We ran RPBE on r2SCAN geometries on solute Au atoms in W2C [P-31m] (rich limits from the elemental reference phases or the onset of spontaneous vacancy formation, neglecting secondary compound phases) (remark: the same calculation in r2SCAN missed its lab check) and found that its activation energy for W-vacancy-mediated diffusion at equilibrium under W-rich conditions, referenced to the most stable site is 4.03 eV and its C-rich equilibrium activation enthalpy of diffusion via V_W, with its most stable site as the zero of energy is 3.98 eV.